Simulation summary

Formula & Symmetry & Functional & Remark & Enthalpy of formation [eV/atom] \\
\hline
tetragonal LuScAsP & I-4m2 & PBE & - & -1.46 \\
MgI2O6 & P3 & PBE+D3(BJ) & doubtful & -0.91 \\